Calculated properties

fergusonite LaNbO4 (space group C2/c), Re substituting for Nb, 1 in 4; TASK; total spin magnetic moment of the cell: 2 μ_B; largest local spin magnetic moment μ_spin: 1.671 μ_B
damiaoite (PtIn2), Ru_Pt, 1/8 substitution; TPSS (remark: doubtful: it includes the strain energy of another functional's geometry); energy of substitution: 1.76 eV